According to rev-vdW-DF2, an ordered monolayer of the carboxylic acid C9H18O2 (R-COOH → RCOO* + ½ H2, R = octyl) on clean gold (111) surface (coverage 3.92 molecules nm⁻², 2 per surface cell) (remark: this kind of calculation missed its lab check; without the herringbone reconstruction) has a monolayer thickness (from the uncoated surface's top atom to the molecules', not counting H) of 9.9 Å.